formula  symmetry  theory  result
BiMnBO₄  #64  PBE+U  unit cell dimension a 11.86 angstrom; cell parameter along the b axis 10.53 angstrom; length of lattice vector c 6.652 angstrom
HfWVC3  P3m1  PBE  unit cell dimension a 3.125 angstrom; length of lattice vector c 7.543 angstrom; density 11.70 g/cm^3; average nearest-neighbour interatomic distance 2.172 angstrom